GaCu$_{3}$La$_{2}$ in Imm2 by r2SCAN → mean Bader charge (La) 1.43 e, mean Bader charge (Cu) -0.72 e, mean Bader charge (Ga) -0.70 e
LuNH$_{3}$Cl$_{3}$ in P$\bar{1}$ by r2SCAN+rVV10 → mean Bader charge (Lu) 2.15 e, mean Bader charge (N) -1.26 e, mean Bader charge (H) 0.44 e, mean Bader charge (Cl) -0.73 e
FeMnTaSi in F$\bar{4}$3m by r2SCAN → mean Bader charge (Ta) 1.07 e, mean Bader charge (Mn) -0.26 e, mean Bader charge (Fe) -0.53 e, mean Bader charge (Si) -0.28 e
Ga$_{2}$Cu$_{2}$Ni$_{5}$ in C2/m by r2SCAN → mean Bader charge (Ni) -0.13 e, mean Bader charge (Cu) -0.03 e, mean Bader charge (Ga) 0.36 e
Ra$_{6}$S$_{5}$ in C2/m by r2SCAN+rVV10 → mean Bader charge (Ra) 1.36 e, mean Bader charge (S) -1.52 e
MnCuAsO$_{6}$ in P$\bar{3}$1c by r2SCAN+U → mean Bader charge (Cu) 1.49 e, mean Bader charge (Mn) 2.03 e, mean Bader charge (As) 2.89 e, mean Bader charge (O) -1.07 e
Cu$_{3}$PdLa$_{3}$ in Imm2 by r2SCAN → mean Bader charge (La) 1.25 e, mean Bader charge (Pd) -1.14 e, mean Bader charge (Cu) -0.87 e
Ge3TeSe2 in Cmc21 by r2SCAN+rVV10 → mean Bader charge (Ge) 0.58 e, mean Bader charge (Te) -0.39 e, mean Bader charge (Se) -0.68 e
NaRaBO3 in C2/m by r2SCAN → mean Bader charge (Na) 0.88 e, mean Bader charge (Ra) 1.62 e, mean Bader charge (B) 2.37 e, mean Bader charge (O) -1.63 e
WCrO$_{4}$ in P2$_{1}$/c by r2SCAN+U → mean Bader charge (Cr) 1.92 e, mean Bader charge (W) 2.91 e, mean Bader charge (O) -1.21 e
Ag$_{3}$Ge$_{4}$Te$_{8}$ in C2/m by r2SCAN+rVV10 → mean Bader charge (Ag) 0.17 e, mean Bader charge (Ge) 0.42 e, mean Bader charge (Te) -0.28 e
RhZnSr$_{2}$O$_{6}$ in P2$_{1}$/c by r2SCAN → mean Bader charge (Sr) 1.64 e, mean Bader charge (Zn) 1.43 e, mean Bader charge (Rh) 1.96 e, mean Bader charge (O) -1.11 e
Gd$_{2}$CuS$_{2}$O$_{14}$Te$_{2}$ in P$\bar{1}$ by r2SCAN+U → mean Bader charge (Gd) 2.29 e, mean Bader charge (Cu) 1.27 e, mean Bader charge (Te) 2.43 e, mean Bader charge (S) 4.08 e, mean Bader charge (O) -1.35 e
TiCoPdSn in I-4m2 by r2SCAN → mean Bader charge (Ti) 1.38 e, mean Bader charge (Co) -0.40 e, mean Bader charge (Pd) -1.02 e, mean Bader charge (Sn) 0.04 e
dashkovaite (magnesium formate dihydrate) by r2SCAN+rVV10 → mean Bader charge (Mg) 1.78 e, mean Bader charge (H) 0.46 e, mean Bader charge (C) 1.70 e, mean Bader charge (O) -1.32 e
Mo$_{2}$TlO$_{2}$Cl$_{7}$ in Pmmn by r2SCAN+U+rVV10 → mean Bader charge (Tl) 0.81 e, mean Bader charge (Mo) 2.26 e, mean Bader charge (O) -0.71 e, mean Bader charge (Cl) -0.56 e